| Formula | Space group | Case | Method | Remark | Result |
|---|---|---|---|---|---|
| β-SiC | - | substitutional Y on the Si site (Y_Si), charge 0, 1 unpaired e⁻, defect conc. 1E20/cm³ | r2SCAN + T-matrix and Boltzmann transport | this method missed its lab check; leaves out scattering by the defect's spin or reorientation; may not be converged in the phonon mesh | κ_L at 200 K 237 W/(m·K); κ_L at 400 K 154 W/(m·K); κ_L at 600 K 114 W/(m·K) |
| Sc2Al | P63/mmc | randomly placed Al vacancies, 5.9 per 100 lattice sites, or 18% of the Al sites | DFT-PBEsol | many defects may have changed form on relaxing | smallest nearest-neighbour separation between aluminum atoms 3.58 Å; minimum Al–Sc nearest-neighbor distance 2.72 Å; smallest nearest-neighbour separation between scandium atoms 2.83 Å |
| non-crystalline In–Ga–Zn oxide with [In]:[Ga]:[Zn] = 3:2:1 | - | O atom (of a hydroxyl; neighbours Ga at 2.05 Å (which has 5 O), In at 2.25 Å (3 O), In at 2.28 Å (6 O); H at 1.021 Å; 1.02 Å from the defect) at interstitial H (charge -1; as a hydroxyl; nearest metals Ga at 2.3 Å, Ga at 2.5 Å, In at 2.6 Å, In at 3.1 Å and In at 3.2 Å) | DFT-r2SCAN | not checked against measurements; a learned potential made the glass; metals trap two of the electrons, and in HSE06 such forms are almost never as stable as charge +1; includes a lasting rearrangement of the glass; without the cell's charged background, about 0.2 eV higher per unit of positive charge; with the core hole its sign may differ | initial-state O 1s core-level binding energy shift relative to the O average in the defect-free film 0.25 eV; O 1s binding energy shift without final-state effects, relative to the same atom in the absence of the defect 0.20 eV |
| O vacancy next to 2 substitutional N on 2 neighboring O sites, near the interface of amorphous Al2O3 on amorphous InGaZnO4 | - | in the amorphous InGaZnO4, 2.4 Å away from interface 1 | DFT-r2SCAN | one site in one model; shallow levels aren't counted; involves a charge at which two N have bonded as N2 or its anion; a nearby site is lower; a lower state of another sort isn't counted; the defect moves or rebonds away from this site; includes a wider rearrangement of the stack | stable charge state at the VBM of amorphous InGaZnO4 6 e |
| reaction Mo(CH2CHCH2)Cp(CO)2* → Mo(CH2CHCH)Cp(CO)2* + H* on Mo(110) precovered with 9.1 NH per nm² | - | surface cell area 1.75 nm² | harmonic transition-state theory on rev-vdW-DF2 | this method missed its lab check on clean surfaces' barriers; the layer has a lower arrangement that the search missed; the layer rearranges into a higher form than its reference, and a lower one may exist; may be too fast, as any rise to the separated fragments isn't counted | log10 k_fwd (s⁻¹) at 200 °C 3.6; log10 k_fwd (s⁻¹) at 300 °C 5.2; log10 k_fwd (s⁻¹) at 400 °C 6.4; log10 of the reactive sticking probability at 300 °C, assuming no blocking by the layer 0.0 |
| a-InGaO (In:Ga = 1:2) | - | O atom (bonded to 1 In and 2 Ga; 2.97 Å from the defect) at an O vacancy (charge 0; the missing O was bonded to 2 In and 1 Ga; nearest metals In at 1.6 Å, Ga at 1.8 Å, In at 2.7 Å, Ga at 3.0 Å and Ga at 3.3 Å) | LAK on r2SCAN geometries | such values missed their lab check; a learned potential made the glass | ¹⁷O C_Q 5.41 MHz |
| β-Si3N4(0001) with 6.0 surface NH2 and 6.0 surface NH species per square nanometre | - | reaction Cr(CO)6 → Cr(CO)5* + CO (neutral ligand's displacement), 1.50 nm² surface cell | r2SCAN+rVV10 | - | transition-state interatomic distance of the Cr–N bond made in the reaction 3.05 Å; TS bond length of the Cr–C bond that is cleaved 2.81 Å; lower bound on the imaginary mode frequency at the first-order saddle point 133 cm⁻¹ |
| amorphous In-Ga-Zn oxide (In:Ga:Zn = 1:2:1) | - | O atom (bonded to 1 In, 1 Ga and 1 Zn; 3.88 Å from the defect) at interstitial H (charge +1; as a hydroxyl; nearest metals Ga at 2.4 Å, Ga at 2.5 Å, Zn at 2.9 Å, In at 3.1 Å and Ga at 3.2 Å) | HSE06 on r2SCAN geometries | such values missed their lab check; a learned potential made the glass | ¹⁷O C_Q 5.37 MHz |